HSE run on Pt3Pd3W2 [C222] (remark: doubtful: it includes the strain energy of another functional's geometry) finished: mixing energy relative to WPd3 and WPt3 in the I4/mmm structure = -24.68 meV atom⁻¹